Calculated properties

1. corundum (alumina), Fe replacing Al (FeAl), charge -1, spin 2, about C1 symmetry, nucleus: Al with 6 O at 1.86 to 1.98 Å, 3.43 Å from the atom with the most spin: r2SCAN on HSE06 geometries quadrupole coupling eQVzz/h of ²⁷Al -4.09 MHz, net spin on the atom (in its Voronoi cell) 0.003 electrons